Simulation summary

Si (silicon), platinum in an interstitial position (Pt_{i}), charge +1, spin 1/2, about C2h symmetry, nucleus: Si with 4 Si at 2.32 to 2.37 Å, 3.91 Å from the atom with the most spin, mean of 4 alike | r²SCAN on HSE06 geometries (remark: probably depends on the cell's size) | net spin on the atom (in its Voronoi cell) 0.014 electrons
HfSiO4 (I41/amd), N on O's site, charge 0, spin 1/2, about Cs symmetry, nucleus: O with 1 Si at 1.62 Å and 2 Hf at 2.11 to 2.26 Å, 2.81 Å from the atom with the most spin, mean of 2 alike | r²SCAN on HSE06 geometries | net spin on the atom (in its Voronoi cell) 0.016 electrons
baddeleyite (zirconium dioxide), oxygen–zirconium divacancy (VO–VZr), charge -3, spin 1/2, on the O site with 3 Zr at a mean 2.09 Å, about C1 symmetry, nucleus: Zr with 7 O at 2.06 to 2.28 Å, 3.39 Å from the atom with the most spin | r²SCAN on HSE06 geometries | net spin on the atom (in its Voronoi cell) 0.013 electrons
zinc-blende SiGe (F-43m), vacancy of Si, an ordered alloy, charge -3, spin 1/2, about C2v symmetry, nucleus: Si with 4 Ge at 2.40 to 2.43 Å, 2.43 Å from the atom with the most spin, mean of 4 alike | PBEsol on HSE06 geometries | net spin on the atom (in its Voronoi cell) 0.022 electrons
4H-silicon carbide, nitrogen substitutional on carbon neighboring a silicon vacancy defect (NC–VSi), 4H polytype, charge -1, spin 1, on the hexagonal site of C and the quasi-cubic site of Si, about Cs symmetry, nucleus: Si with 4 C at 1.82 to 1.90 Å, 1.82 Å from the atom with the most spin, mean of 2 alike, the higher in isotropic coupling's size of 2 such | DD-PBE0 on HSE06 geometries | net spin on the atom (in its Voronoi cell) 0.007 electrons
hexagonal lanthana, oxygen divacancy (VO–VO), charge +1, spin 1/2, on the O site with 6 La at a mean 2.73 Å and the O site with 4 La at a mean 2.39 Å, about Cs symmetry, nucleus: La with 6 O at 2.32 to 2.76 Å, 6.82 Å from the atom with the most spin, mean of 2 alike | DD-PBE0 on HSE06 geometries | net spin on the atom (in its Voronoi cell) 0.084 electrons
α-quartz silica (P3_221), carbon substitutional on oxygen neighboring copper in an interstitial position (C_{O}–Cu_{i}), charge +1, spin 1, about C1 symmetry, nucleus: Si with 3 O at 1.61 to 1.62 Å and 1 C at 1.79 Å, 1.79 Å from the atom with the most spin | r²SCAN on HSE06 geometries (remark: the ground state is unsure) | net spin on the atom (in its Voronoi cell) 0.027 electrons
m-hafnia, copper substitutional on hafnium (CuHf), charge -1, spin 1, about C1 symmetry, nucleus: Hf with 7 O at 2.03 to 2.26 Å, 3.79 Å from the atom with the most spin | DD-PBE0 on HSE06 geometries (remark: the ground state is unsure) | net spin on the atom (in its Voronoi cell) 0.007 electrons